Calculated properties

Ce3Co2Zn2 (C2/m) by r2SCAN -> shortest Ce–X distance (X in the first shell) 2.434 angstrom, maximum distance from Ce to its first-shell neighbors 3.091 angstrom